DFT results

Formula, Case, Theory, Remark, "Imaginary mode frequency of Ar, lowest of three, host atoms frozen [cm⁻¹]", Frequency of the second-lowest of the three argon vibrational modes with the host held fixed [cm⁻¹], ω_max of the three Ar vibrational modes in the frozen-host approximation [cm⁻¹]
excess argon atom in a-Ru50Ta50, "in one cell, at the highest saddle of the easiest endless path, with nearby atoms Ru 2.32, Ta 2.34, Ru 2.39, Ta 2.70 Å away", r²SCAN, a learned potential made the glass, 60, 228, 370